When cubic Th3Pt3Bi4 [#220] is calculated with HSE06, the calculated VBM–CBM gap is 1.07 eV.
We ran r2SCAN on monoclinic KFe(CN)2 [#12] and found that its calculated VBM–CBM gap is 1.37 eV.
When rhombohedral BaMg(CO3)2 [#167] is calculated with r2SCAN, the calculated VBM–CBM gap is 4.98 eV.
When trigonal Na2ThF6 [#150] is calculated with HSE06, the calculated VBM–CBM gap is 9.02 eV.